Task: estimate the r2SCAN result for Pu$_{2}$HfH$_{6}$ in Immm, No. 71.
Answer: DOS(E$_{F}$) (with SOC) 0.33 per eV per atom

Task: estimate the r2SCAN+rVV10 result for C$_{7}$H$_{11}$NO$_{4}$S in P$\bar{1}$, No. 2.
Answer: pressure derivative of the band gap -88.9 meV/GPa, calculated dE_g/d ln V 1.27 eV, calculated hydrostatic deformation potential of the lowest direct gap (dE/d ln V) 1.27 eV and bulk modulus of elasticity 14.2 GPa